We ran r²SCAN on substitutional Cu on the Si site at the C core of the vacancy Frank partial in SiC (#186) (4H, 1/4[0001] Burgers vector, ⟨11-20⟩ line, (0001) fault, lowest core configuration found, one defect per 12.3 Å of dislocation line) (remark: not checked against measurements) and found that its +1/-1 charge-state transition energy at the dislocation core, referenced to the bulk valence band edge is 1.10 eV, its bulk defect level (+1/0) above E_v is 0.01 eV, its bulk defect level (0/-1) above E_v is 0.97 eV, its bulk defect level (-1/-2) above E_v is 1.63 eV and its bulk defect level (-2/-3) above E_v is 2.35 eV. When manganese on the indium sublattice at the P-core 90° Shockley partial dislocation in InP (#216) (Burgers vector 1/6⟨112⟩, line along ⟨110⟩, glide plane (111), core structure: glide set, with the double-period reconstruction, one defect per 16.7 Å of line) is calculated with r²SCAN (remark: not checked against measurements), the bulk defect level (0/-1) above E_v is 0.17 eV. We ran r²SCAN on interstitial K at the perfect 60° dislocation in Si (#227) (Burgers vector 1/2⟨110⟩, line along ⟨110⟩, glide plane (111), core structure: glide set, with a 5/7 ring and its core atoms paired along the line, one defect per 15.4 Å of line) (remark: not checked against measurements) and found that its bulk defect level (+1/-1) above E_v is 0.56 eV. We ran r²SCAN on germanium on the aluminum sublattice at the Sb-core 30° Shockley partial dislocation in AlSb (#216) (Burgers vector 1/6⟨112⟩, line along ⟨110⟩, glide plane (111), core structure: glide set, with its core atoms paired along the line, one defect per 17.5 Å of line) (remark: not checked against measurements; includes the potential of a charged line, which depends on the cell) and found that its +1/-1 charge-state transition energy at the dislocation core, referenced to the bulk valence band edge is 0.56 eV. We ran r²SCAN on Li in an interstitial site at the Ga core of the perfect 60° dislocation in GaAs (#216) (Burgers vector 1/2⟨110⟩, line along ⟨110⟩, glide plane (111), core structure: glide set, with a 5/7 ring and a single period, one defect per 16.0 Å of line) (remark: not checked against measurements; includes the potential of a charged line, which depends on the cell) and found that its +1/-1 charge-state transition energy at the dislocation core, referenced to the bulk valence band edge is 0.55 eV.